Within hybrid DFT (HSE06), Ru on Si's site in HfSiO4 (I41/amd) is found to have a d$_{NN}$(Ru–O) at q = +2 of 1.74 Å, a Ru dopant offset from the lattice site at q = +2 of 0.00 Å, a d$_{NN}$(Ru–O) at q = +1 of 1.77 Å, a Ru dopant offset from the lattice site at q = +1 of 0.01 Å, a d$_{NN}$(Ru–O) at q = -1 of 1.87 Å and a Ru dopant offset from the lattice site at q = -1 of 0.01 Å.

Within DFT (r2SCAN), a ruthenium interstitial defect in rhombohedral TiBaO$_3$ is found to have a d$_{NN}$(Ru–O) at q = +6 of 1.74 Å, a d$_{NN}$(Ru–O) at q = +5 of 1.78 Å, a d$_{NN}$(Ru–O) at q = +3 of 1.94 Å, a d$_{NN}$(Ru–O) at q = +2 of 2.03 Å, a d$_{NN}$(Ru–O) at q = +1 of 2.07 Å and a d$_{NN}$(Ru–O) at q = 0 of 2.07 Å.

A substitutional ruthenium impurity at the lanthanum site in A-type La$_2$O$_3$ was studied in DFT (r2SCAN) (remark: this charge state isn't settled), where its d$_{NN}$(Ru–O) at q = +5 equals 1.90 Å and its Ru dopant offset from the lattice site at q = +5 equals 0.50 Å.